When an added Cl atom in RhSi (Pnma, orthorhombic) (occupying a Si site after displacing its Si atom) is calculated with DFT-PBEsol (remark: not checked against measurements; may not be converged with the cell's size; may depend on the cell's size), the defect formation energy relative to the lowest-energy Cl site at the Rh-rich limit where a native defect becomes spontaneous is 4.29 eV, the defect formation energy relative to the lowest-energy Cl site at the Si-rich limit where a native defect becomes spontaneous is 2.99 eV and the formation energy above that of the most favorable Cl site, for chemical potentials at the middle of their allowed range is 2.78 eV.
We ran DFT (r2SCAN) on off-center Cl on Y's site in YSi (Cmcm, orthorhombic) (remark: not checked against measurements) and found that its defect formation energy relative to the lowest-energy Cl site at the Y-rich limit where a native defect becomes spontaneous is 5.72 eV and its formation energy above that of the most favorable Cl site, for chemical potentials at the middle of their allowed range is 2.22 eV.
When Cl on Si's site in PdSi (Pnma) is calculated with DFT (r2SCAN) (remark: not checked against measurements; a lower pair with a displaced host atom isn't counted), the defect formation energy relative to the lowest-energy Cl site at the Si-rich limit where a native defect becomes spontaneous is 0.50 eV.